DFT results

Y3SeO7 (C2221, No. 20) / DFT-r2SCAN / heat of formation -2.83 eV atom⁻¹
Ba2AgZn6Al (C2/m) / DFT-r2SCAN / heat of formation -0.19 eV atom⁻¹
Na4Tl3CoO8 (R-3m, No. 166) / DFT-r2SCAN / heat of formation -1.23 eV atom⁻¹
CuMoO4-III / DFT-r2SCAN / heat of formation -1.65 eV atom⁻¹ [expt.: formation enthalpy = -225 kcal/mol (298 K)]
La2MnScSe6 (P21/c) / r2SCAN+rVV10 / heat of formation -1.85 eV atom⁻¹
C28H24N2S2 (P-1, No. 2) / r2SCAN+rVV10 / heat of formation 0.03 eV atom⁻¹
K6TlBr8 (P-31m) / r2SCAN+rVV10 / heat of formation -1.66 eV atom⁻¹
MgPt12B4 (Im-3, No. 204) / DFT-r2SCAN / heat of formation -0.29 eV atom⁻¹
V3W13 (Amm2) / DFT-r2SCAN / heat of formation -0.07 eV atom⁻¹
Mn4Ni4Pt5 (I4/m) / DFT-r2SCAN / heat of formation -0.39 eV atom⁻¹
CoMnO4 (C2/c, No. 15) / r2SCAN+U / heat of formation -1.27 eV atom⁻¹
C11H14O4 (P21, No. 4) / r2SCAN+rVV10 / heat of formation -0.32 eV atom⁻¹
Au2Sb2Te (Cmc21, No. 36) / r2SCAN+rVV10 / heat of formation 0.01 eV atom⁻¹
Cs2CaHg2Se4 (C2/m) / r2SCAN+rVV10 / heat of formation -1.17 eV atom⁻¹
MnRhGe (Ima2, No. 46) / DFT-r2SCAN / heat of formation -0.53 eV atom⁻¹
La5YAl6 (Immm) / DFT-r2SCAN / heat of formation -0.39 eV atom⁻¹
HfAu2Zn8 (Immm, No. 71) / DFT-r2SCAN / heat of formation -0.14 eV atom⁻¹
Tl3BiS3 (P21/m, No. 11) / r2SCAN+rVV10 / heat of formation -0.47 eV atom⁻¹
Sc2MgAg2 (P4/mbm, No. 127) / DFT-r2SCAN / heat of formation -0.21 eV atom⁻¹
Rb2Ag2PuSe4 (C2/m, No. 12) / r2SCAN+rVV10 / heat of formation -1.17 eV atom⁻¹
SrYCr2O8 (F222, No. 22) / r2SCAN+U / heat of formation -2.58 eV atom⁻¹
Ba3CdPu2O9 (P321, No. 150) / r2SCAN+U / heat of formation -2.94 eV atom⁻¹
phenakite-type LiZnPO4 / DFT-r2SCAN / heat of formation -2.33 eV atom⁻¹
RuSi (Pnma, No. 62) / DFT-r2SCAN / heat of formation -0.58 eV atom⁻¹ [expt.: RuSi (phase not stated): formation enthalpy = -84.5 kJ/mol (298 K)]
SrMgZn17 (R3m, No. 160) / DFT-r2SCAN / heat of formation -0.10 eV atom⁻¹
AuZnGa (F-43m, No. 216) / DFT-r2SCAN / heat of formation -0.21 eV atom⁻¹
LaMgAg2 (R-3m) / DFT-r2SCAN / heat of formation -0.27 eV atom⁻¹
CsK2InBr4 (P2/m) / r2SCAN+rVV10 / heat of formation -1.65 eV atom⁻¹
Hf2TiNbN (P4/mmm, No. 123) / DFT-r2SCAN / heat of formation -0.79 eV atom⁻¹
Sr2Au3ZnSb4 (P-4m2, No. 115) / r2SCAN+rVV10 / heat of formation -0.54 eV atom⁻¹
LaPt3Ge (I4mm, No. 107) / DFT-r2SCAN / heat of formation -1.00 eV atom⁻¹
NaLi3Np2S6 (C2/m, No. 12) / DFT-r2SCAN / heat of formation -1.68 eV atom⁻¹